- 33R-SiC (space group R3m): v2-sregTM calculated E_g (direct) 3.180 eV; vs experiment: SiC (3C, F-43m): smallest direct gap 6.0 eV (298 K)
- silver copper gallium oxide (AgCuGa2O4) (space group P-6m2, No. 187): WC calculated E_g (direct) 1.045 eV
- HfNBr (space group P4/nmm): DFT (PBEsol) calculated E_g (direct) 2.453 eV
- Cd2Hg3Te5 (space group R3m): HSE06 hybrid DFT calculated E_g (direct) 0.399 eV
- ordered Na0.5Li0.5InSe2 (space group I-4, No. 82), lattice fixed to that of NaLiGa2Se4: DFT-LDA calculated E_g (direct) 1.663 eV
- lithium aluminum sulfide (LiAlS2) (space group I-42d, No. 122): r2SCAN0 calculated E_g (direct) 5.533 eV
- PbCd4SeTe4 (space group R3m): r2SCAN50 calculated E_g (direct) 3.275 eV
- chalcopyrite ZnGeP2 (space group I-42d): HSE12 calculated E_g (direct) 2.280 eV; vs experiment: smallest direct gap 2.37 eV (chalcopyrite, 298 K)
- AuCu2PS4 (space group I-42m, No. 121): optB88-vdW calculated E_g (direct) 0.864 eV
- lithium strontium antimonide (LiSrSb) (space group P4/nmm, No. 129): r2SCAN+SOC calculated E_g (direct) 0.894 eV
- Cl3F (space group Cmc21, No. 36), pressurized to 2 GPa: HSE06+D3 calculated E_g (direct) 4.438 eV
- ordered Ga0.5Al0.5As0.5Sb0.5 (space group Pmm2, No. 25), -1% isotropic strain within the (001) plane: HSE06 hybrid DFT calculated E_g (direct) 1.027 eV